When an O atom (bonded to 1 In, 1 Ga and 2 Zn; 3.45 Å from the defect) at an O vacancy holding one H (charge +1; as H on metal; the missing O was bonded to 2 In, 1 Ga and 1 Zn; nearest metals Ga at 1.7 Å, In at 2.4 Å, Zn at 2.6 Å, In at 2.8 Å and Zn at 3.2 Å) in InGaZnO4 (amorphous) is calculated with HSE06 on r²SCAN geometries (remark: such values missed their lab check; a learned potential made the glass; the sign means little, as η is near 1), the electric quadrupole coupling constant C_Q of the O-17 nucleus is 3.36 MHz.